{"formula": "non-crystalline InGaZnO4", "case": "Ga atom (neighbours O at 1.88, 1.90, 1.96 and 2.00 Å; H at 1.68 Å; nearest metal In at 2.95 Å; 1.68 Å from the defect) at an O vacancy holding two H (charge +2; as one H on metal and a hydroxyl; the missing O was bonded to 2 In, 1 Ga and 1 Zn; nearest metals Ga at 2.0 Å, In at 2.2 Å, Zn at 2.5 Å, In at 2.5 Å and Zn at 3.2 Å)", "xc": "HSE06 on r²SCAN geometries", "remark": "such values missed their lab check; a learned potential made the glass", "gallium-71 quadrupolar coupling C_Q [MHz]": -9.2, "EFG tensor asymmetry": 0.67}